formula, symmetry, method, DOS effective mass md* of the conduction band [m0], electron effective density of states (Nc) at room temperature [per cm³], E_CB2 − E_CB1 [eV], effective hole mass [m0], hole density-of-states effective mass [m0], Nv at room temperature [per cm³]
CaCe2Rb2S6, #12, r2SCAN+rVV10, 27, 3.5e+21, 0.00, 2.4, 4.1, 2.1e+20